As measured, Sr2Fe2O5 (Pnma) has an ordered moment of 4.5 μB (for Fe, 77 K). When Sr2Fe2O5 (Ima2) is calculated with r2SCAN+U+rVV10, the site magnetic moment (max.) is 3.89 Bohr magnetons, the magnetisation μ0M is 0.00 T and the ferromagnetic stabilization energy relative to the lowest competing magnetic order is -242 meV per magnetic atom.
We ran PBE on ZrMnGe (Pnma) and found that its average volume per atom is 16.6 A^3/atom.
We ran r2SCAN+rVV10 on CdGa4Sb4Te (Imm2) and found that its ΔEf is -0.24 eV per atom.
We ran r2SCAN+rVV10 on Pb3SiO5 (R3) and found that its ρ_calc is 8.62 g/cc, its energy relative to competing phases is 58 meV per atom and its energy of cohesion is 5.00 eV per atom.